Computed values

When Nb₇W (I4/mmm, no. 139) is calculated with r2SCAN, the plasma energy is 7.64 eV, the root-mean-square Fermi velocity is 5.78 ×10⁵ m/s, the ρ_0λ product is 5.21 ×10⁻¹⁶ Ω m², the minimum plasma energy ħω_p is 6.94 eV, the maximum plasma frequency is 7.97 eV and the ρλ product along the best axis is 4.72 ×10⁻¹⁶ Ω m².

We ran r2SCAN on CrV2Te3Se (Cm) and found that its plasma energy is 0.93 eV, its root-mean-square Fermi velocity is 1.70 ×10⁵ m/s, its ρ_0λ product is 130 ×10⁻¹⁶ Ω m², its minimum plasma energy ħω_p is 0.53 eV, its maximum plasma frequency is 1.14 eV and its ρλ product along the best axis is 80.7 ×10⁻¹⁶ Ω m².

When MgCuAu₁₄ (P4/mmm, no. 123) is calculated with r2SCAN, the plasma energy is 7.37 eV, the root-mean-square Fermi velocity is 11.2 ×10⁵ m/s, the ρ_0λ product is 10.5 ×10⁻¹⁶ Ω m², the minimum plasma energy ħω_p is 7.34 eV, the maximum plasma frequency is 7.38 eV and the ρλ product along the best axis is 10.4 ×10⁻¹⁶ Ω m².

When LaSc₅Mg₄ (P4/mmm, no. 123) is calculated with r2SCAN, the plasma energy is 2.94 eV, the root-mean-square Fermi velocity is 3.21 ×10⁵ m/s, the ρ_0λ product is 20.0 ×10⁻¹⁶ Ω m², the minimum plasma energy ħω_p is 1.59 eV, the maximum plasma frequency is 3.42 eV and the ρλ product along the best axis is 15.0 ×10⁻¹⁶ Ω m².

When AgCu2SnTe4 (I-42m) is calculated with r2SCAN+rVV10, the plasma energy is 2.96 eV, the root-mean-square Fermi velocity is 4.67 ×10⁵ m/s, the ρ_0λ product is 27.5 ×10⁻¹⁶ Ω m², the minimum plasma energy ħω_p is 2.93 eV, the maximum plasma frequency is 3.01 eV and the ρλ product along the best axis is 26.5 ×10⁻¹⁶ Ω m².

We ran r2SCAN on SrRh₃Si₇ (R3̄c, no. 167) and found that its plasma energy is 2.43 eV, its root-mean-square Fermi velocity is 3.65 ×10⁵ m/s, its ρ_0λ product is 32.1 ×10⁻¹⁶ Ω m², its minimum plasma energy ħω_p is 2.03 eV, its maximum plasma frequency is 2.61 eV and its ρλ product along the best axis is 27.6 ×10⁻¹⁶ Ω m².

When Mg₂RuZn (Imm2, no. 44) is calculated with r2SCAN, the plasma energy is 4.59 eV, the root-mean-square Fermi velocity is 5.27 ×10⁵ m/s, the ρ_0λ product is 12.7 ×10⁻¹⁶ Ω m², the minimum plasma energy ħω_p is 3.75 eV, the maximum plasma frequency is 5.12 eV and the ρλ product along the best axis is 10.3 ×10⁻¹⁶ Ω m².

We ran r2SCAN on Zr₃InC (Cmcm, no. 63) and found that its plasma energy is 3.71 eV, its root-mean-square Fermi velocity is 4.05 ×10⁵ m/s, its ρ_0λ product is 15.3 ×10⁻¹⁶ Ω m², its minimum plasma energy ħω_p is 2.22 eV, its maximum plasma frequency is 5.09 eV and its ρλ product along the best axis is 8.67 ×10⁻¹⁶ Ω m².

When Ni₄Au₂Si₇ (C2/m, no. 12) is calculated with r2SCAN, the plasma energy is 4.04 eV, the root-mean-square Fermi velocity is 8.04 ×10⁵ m/s, the ρ_0λ product is 25.2 ×10⁻¹⁶ Ω m², the minimum plasma energy ħω_p is 2.49 eV, the maximum plasma frequency is 5.77 eV and the ρλ product along the best axis is 12.7 ×10⁻¹⁶ Ω m².

We ran r2SCAN on CaLaZn₄ (Immm, no. 71) and found that its plasma energy is 3.81 eV, its root-mean-square Fermi velocity is 4.16 ×10⁵ m/s, its ρ_0λ product is 16.0 ×10⁻¹⁶ Ω m², its minimum plasma energy ħω_p is 3.27 eV, its maximum plasma frequency is 4.23 eV and its ρλ product along the best axis is 14.1 ×10⁻¹⁶ Ω m².

When Pt₂RhGe (P4/mmm, no. 123) is calculated with r2SCAN, the plasma energy is 3.67 eV, the root-mean-square Fermi velocity is 3.59 ×10⁵ m/s, the ρ_0λ product is 13.9 ×10⁻¹⁶ Ω m², the minimum plasma energy ħω_p is 3.54 eV, the maximum plasma frequency is 3.92 eV and the ρλ product along the best axis is 12.2 ×10⁻¹⁶ Ω m².

We ran r2SCAN on Hf₆RuTe₂ (P6̄2m, no. 189) and found that its plasma energy is 3.66 eV, its root-mean-square Fermi velocity is 4.67 ×10⁵ m/s, its ρ_0λ product is 17.7 ×10⁻¹⁶ Ω m², its minimum plasma energy ħω_p is 1.97 eV, its maximum plasma frequency is 5.69 eV and its ρλ product along the best axis is 7.51 ×10⁻¹⁶ Ω m².

We ran r2SCAN on Zr₃CoRh₂ (Cmmm, no. 65) and found that its plasma energy is 3.91 eV, its root-mean-square Fermi velocity is 4.03 ×10⁵ m/s, its ρ_0λ product is 14.2 ×10⁻¹⁶ Ω m², its minimum plasma energy ħω_p is 3.43 eV, its maximum plasma frequency is 4.28 eV and its ρλ product along the best axis is 12.3 ×10⁻¹⁶ Ω m².

We ran r2SCAN on ScZr₂Pt (Immm, no. 71) and found that its plasma energy is 3.41 eV, its root-mean-square Fermi velocity is 3.87 ×10⁵ m/s, its ρ_0λ product is 17.7 ×10⁻¹⁶ Ω m², its minimum plasma energy ħω_p is 2.32 eV, its maximum plasma frequency is 4.45 eV and its ρλ product along the best axis is 10.2 ×10⁻¹⁶ Ω m².

When LaMg₄Ag₂ (Cmmm, no. 65) is calculated with r2SCAN, the plasma energy is 5.47 eV, the root-mean-square Fermi velocity is 6.86 ×10⁵ m/s, the ρ_0λ product is 11.9 ×10⁻¹⁶ Ω m², the minimum plasma energy ħω_p is 4.64 eV, the maximum plasma frequency is 5.88 eV and the ρλ product along the best axis is 10.4 ×10⁻¹⁶ Ω m².

We ran r2SCAN on Mo₃PtCuN (P2₁3, no. 198) and found that its plasma energy is 1.57 eV, its root-mean-square Fermi velocity is 2.03 ×10⁵ m/s and its ρ_0λ product is 41.8 ×10⁻¹⁶ Ω m².

When ScZrNi₂ (Amm2, no. 38) is calculated with r2SCAN, the plasma energy is 3.89 eV, the root-mean-square Fermi velocity is 3.97 ×10⁵ m/s, the ρ_0λ product is 13.3 ×10⁻¹⁶ Ω m², the minimum plasma energy ħω_p is 3.32 eV, the maximum plasma frequency is 4.24 eV and the ρλ product along the best axis is 11.1 ×10⁻¹⁶ Ω m².

We ran r2SCAN on Pd5Cu6Au (Cmmm) and found that its plasma energy is 5.84 eV, its root-mean-square Fermi velocity is 8.83 ×10⁵ m/s, its ρ_0λ product is 13.0 ×10⁻¹⁶ Ω m², its minimum plasma energy ħω_p is 5.74 eV, its maximum plasma frequency is 5.93 eV and its ρλ product along the best axis is 12.8 ×10⁻¹⁶ Ω m².

When Hf₂ZnGe₂ (C2/m, no. 12) is calculated with r2SCAN, the plasma energy is 2.35 eV, the root-mean-square Fermi velocity is 4.18 ×10⁵ m/s, the ρ_0λ product is 42.0 ×10⁻¹⁶ Ω m², the minimum plasma energy ħω_p is 1.95 eV, the maximum plasma frequency is 2.72 eV and the ρλ product along the best axis is 31.6 ×10⁻¹⁶ Ω m².

We ran r2SCAN on SrPdGaSi₂ (I4̄m2, no. 119) and found that its plasma energy is 4.55 eV, its root-mean-square Fermi velocity is 7.98 ×10⁵ m/s, its ρ_0λ product is 19.4 ×10⁻¹⁶ Ω m², its minimum plasma energy ħω_p is 3.62 eV, its maximum plasma frequency is 4.95 eV and its ρλ product along the best axis is 17.2 ×10⁻¹⁶ Ω m².

We ran r2SCAN on MoZn5Al8 (I-4m2) and found that its plasma energy is 3.97 eV, its root-mean-square Fermi velocity is 5.41 ×10⁵ m/s, its ρ_0λ product is 19.2 ×10⁻¹⁶ Ω m², its minimum plasma energy ħω_p is 3.46 eV, its maximum plasma frequency is 4.20 eV and its ρλ product along the best axis is 17.2 ×10⁻¹⁶ Ω m².

We ran r2SCAN on LaSc₂Pd₂ (I4/mmm, no. 139) and found that its plasma energy is 3.47 eV, its root-mean-square Fermi velocity is 2.94 ×10⁵ m/s, its ρ_0λ product is 13.2 ×10⁻¹⁶ Ω m², its minimum plasma energy ħω_p is 3.23 eV, its maximum plasma frequency is 3.58 eV and its ρλ product along the best axis is 12.5 ×10⁻¹⁶ Ω m².

When BaNiZn₃ (Pm3̄m, no. 221) is calculated with r2SCAN, the plasma energy is 2.72 eV, the root-mean-square Fermi velocity is 4.60 ×10⁵ m/s and the ρ_0λ product is 33.8 ×10⁻¹⁶ Ω m².

We ran r2SCAN+rVV10 on Tl3Au2Br7 (I4/mmm) and found that its plasma energy is 2.88 eV, its root-mean-square Fermi velocity is 8.94 ×10⁵ m/s, its ρ_0λ product is 53.2 ×10⁻¹⁶ Ω m², its minimum plasma energy ħω_p is 0.17 eV, its maximum plasma frequency is 3.53 eV and its ρλ product along the best axis is 35.5 ×10⁻¹⁶ Ω m².

We ran r2SCAN on Zr₂Ru₆B (Fm3̄m, no. 225) and found that its plasma energy is 4.97 eV, its root-mean-square Fermi velocity is 3.79 ×10⁵ m/s and its ρ_0λ product is 8.69 ×10⁻¹⁶ Ω m².

When ScRh₄Zn₃ (R3̄m, no. 166) is calculated with r2SCAN, the plasma energy is 5.24 eV, the root-mean-square Fermi velocity is 5.88 ×10⁵ m/s, the ρ_0λ product is 10.9 ×10⁻¹⁶ Ω m², the minimum plasma energy ħω_p is 5.13 eV, the maximum plasma frequency is 5.29 eV and the ρλ product along the best axis is 10.8 ×10⁻¹⁶ Ω m².

We ran r2SCAN on ScNiSi2 (Immm) and found that its plasma energy is 3.67 eV, its root-mean-square Fermi velocity is 4.51 ×10⁵ m/s, its ρ_0λ product is 18.3 ×10⁻¹⁶ Ω m², its minimum plasma energy ħω_p is 2.88 eV, its maximum plasma frequency is 4.20 eV and its ρλ product along the best axis is 14.1 ×10⁻¹⁶ Ω m².

When τ-phase U₂Co₂₁B₆ is calculated with r2SCAN, the plasma energy is 2.19 eV, the root-mean-square Fermi velocity is 1.50 ×10⁵ m/s, the ρ_0λ product is 20.1 ×10⁻¹⁶ Ω m² and the current spin polarisation P is 22 %.

When Nb₂W₃Mo₃ (Immm, no. 71) is calculated with r2SCAN, the plasma energy is 6.96 eV, the root-mean-square Fermi velocity is 8.41 ×10⁵ m/s, the ρ_0λ product is 9.15 ×10⁻¹⁶ Ω m², the minimum plasma energy ħω_p is 6.54 eV, the maximum plasma frequency is 7.16 eV and the ρλ product along the best axis is 8.70 ×10⁻¹⁶ Ω m².

We ran r2SCAN on Rb₆Ag₂O (P6₃mc, no. 186) and found that its plasma energy is 1.84 eV, its root-mean-square Fermi velocity is 3.77 ×10⁵ m/s, its ρ_0λ product is 56.0 ×10⁻¹⁶ Ω m², its minimum plasma energy ħω_p is 1.61 eV, its maximum plasma frequency is 1.94 eV and its ρλ product along the best axis is 51.1 ×10⁻¹⁶ Ω m².

When Mg2Ni3Al (R-3m) is calculated with r2SCAN, the plasma energy is 3.94 eV, the root-mean-square Fermi velocity is 4.85 ×10⁵ m/s, the ρ_0λ product is 15.8 ×10⁻¹⁶ Ω m², the minimum plasma energy ħω_p is 3.36 eV, the maximum plasma frequency is 4.89 eV and the ρλ product along the best axis is 10.5 ×10⁻¹⁶ Ω m².

We ran r2SCAN on CuNi2Se4 (Fd-3m) and found that its plasma energy is 2.91 eV, its root-mean-square Fermi velocity is 3.59 ×10⁵ m/s, its ρ_0λ product is 22.2 ×10⁻¹⁶ Ω m² and its current spin polarisation P is 78 %.